DFT results

BLYP run on Ge6S4SeSnTe2 in Imm2 (remark: doubtful: it includes the strain energy of another functional's geometry) finished: excess enthalpy over a mechanical mixture of Imm2 SnGe6Se5Te2 and Imm2 SnGe6S5Te2 = 5.753 meV/atom
BLYP run on SnGe6Se2S3Te2 in Imm2 (remark: doubtful: it includes the strain energy of another functional's geometry) finished: excess enthalpy over a mechanical mixture of Imm2 SnGe6Se5Te2 and Imm2 SnGe6S5Te2 = 5.062 meV/atom